Q: What does r2SCAN+rVV10 give for orthorhombic Hg₂ZnSe₃ (Imm2, orthorhombic)?
A: The shear modulus is 17 GPa and the modulus of elasticity is 46 GPa.